Q: What does HSE give for Y on Al's site next to Zr on Al's site in alpha-Al2O3 (R-3c) (charge 0, spin 1/2, about C3 symmetry, nucleus: O with 2 Al at 1.83 to 1.84 Å, 1 Zr at 2.16 Å and 1 Y at 2.28 Å, 2.16 Å from the atom with the most spin, mean of 3 alike)?
A: The isotropic ¹⁷O hyperfine coupling a is -4.23 MHz, the axial ¹⁷O hyperfine coupling b (A∥ = a + 2b) is -3.84 MHz, the quadrupole coupling eQVzz/h of ¹⁷O is -3.39 MHz, the field-gradient asymmetry η is 0.49, the net spin on the atom (in its Voronoi cell) is 0.043 electrons and the net p spin on the atom (in its PAW sphere) is 0.010 electrons.

Q: What does HSE give for Co on Zr's site in monoclinic ZrO2 (P21/c) (charge -1, spin 2, about C1 symmetry, nucleus: O with 1 Co at 1.89 Å and 2 Zr at 2.06 to 2.16 Å, 1.89 Å from the atom with the most spin)?
A: The isotropic ¹⁷O hyperfine coupling a is -19.3 MHz, the axial ¹⁷O hyperfine coupling b (A∥ = a + 2b) is -4.16 MHz, the quadrupole coupling eQVzz/h of ¹⁷O is -2.53 MHz, the field-gradient asymmetry η is 0.29, the net spin on the atom (in its Voronoi cell) is 0.213 electrons and the net s spin on the atom (in its PAW sphere) is 0.010 electrons.